First-principles data

Formula	Space group	System	Theory	Remark	Result
cubic perovskite KPbBr$_3$	Pm$\bar{3}$m	-	revPBE+D3(BJ)	-	calculated band gap 1.51 eV
HfTi$_3$O$_8$	P$\bar{4}$2m	in the HfZr$_3$O$_8$ lattice	GW (G0W0 from PBE)	-	calculated smallest direct gap 3.328 eV
HfTi$_2$MoSi$_8$	Pm	-	WC	-	calculated band gap 0.00 eV
K2PdAs2	Cmcm	-	HSE06@PBE	-	calculated band gap 1.55 eV
Sn2PtS3Se3	Cm	-	optB88-vdW	-	volume 23.7 Å³ per atom
Ti$_2$Si$_3$C$_5$	P3m1	-	PBE	-	hole mass (harmonic mean over directions) 1.838 m_e
SnGe$_3$O$_8$	Immm	[010] axis strained uniaxially by +2.4%	rigid-ion Morse (force field)	-	energy relative to the unstrained cell 6.740 meV/atom; uniaxial stress, positive in tension 8.732 GPa
WTi$_2$VS$_8$	Cmm2	-	r2SCAN	-	longest distance from Ti to its first shell of neighbours 2.485 Å
Sb4Al2N3As3	P3m1	on the lattice of In4Al2N3As3	BLYP	-	calculated band gap 0.00 eV
Al$_3$V$_3$N$_8$	Pm	+1.5% (100) biaxial strain, out-of-plane dimension fixed	SevenNet-l3i5 (machine-learned potential)	-	energy relative to the unstrained cell 5.058 meV/atom; mean in-plane stress, positive in tension 4.394 GPa
Mg$_4$SnGe	P4/mmm	-	PBEsol	-	bulk modulus 48 GPa
HfZrSi$_2$O$_8$	Amm2	at p = 3 GPa	PBE+D3(BJ)	-	volume 10.5 Å³ per atom
V2SSeTe2	P3m1	-	LDA	-	net moment 0.27 μB per atom
SnSi$_4$C$_5$	P3m1	-	PBEsol	-	lattice constant a 3.174 Å; lattice constant c 13.06 Å; density 4.241 g/cm³; mean distance to the nearest neighbour 1.900 Å
Pb$_3$SiGe$_4$	P$\bar{4}$3m	-	PET-MAD-S 1.6 (machine-learned potential)	without LO-TO splitting	top optical phonon 329 cm⁻¹
Ru$_2$P	P$\bar{6}$2m	-	PBE	-	density of states within about 0.2 eV of the Fermi level 0.912 states/eV per atom